Simulation summary

- InGaZnO4 (amorphous, initially clean) + 5.2 H(ads) per nm², reaction 1/2 H2(g) → H(surface), surface area of 1.16 nm² per cell: HSE06//r²SCAN+rVV10 (remark: not checked against measurements; a rebuilt layer, which a real surface needn't reach; one patch of a glass that a learned potential made) ΔEr averaged over coverage from 0 to this value -0.58 eV, coverage-averaged reaction energy, 3.4 nm⁻² → this coverage -0.08 eV